LDA gives MgZn intermetallic [P63/mmc] (biaxial ε_∥ = -1%, (0001) plane) a density of states within about 0.4 eV of the Fermi level of 0.313 states/eV per atom.

PBE gives Si2GeO6 [C2] (biaxial ε_∥ = -1.5%, (001) plane) a longest distance from Si to its first shell of neighbours of 1.637 Å and a strain normal to the (001) plane of 0.579 %.

GFN1-xTB (tight binding) gives titania(B) (biaxial ε_∥ = +0.8%, (001) plane) an energy relative to the unstrained cell of 1.210 meV/atom and a mean in-plane stress, positive in tension of 2.268 GPa.

PBEsol gives GeSi3O8 [Immm] (biaxial ε_∥ = +0.75%, (001) plane) an energy relative to the unstrained cell of 2.224 meV/atom and a mean in-plane stress, positive in tension of 5.813 GPa.